La3ScO6 (space group P21/c) | r2SCAN meta-GGA | formation energy: -3.7 eV per atom
orthorhombic TiTa₂C (space group Cmmm) | r²SCAN+rVV10 | formation energy: -0.4 eV per atom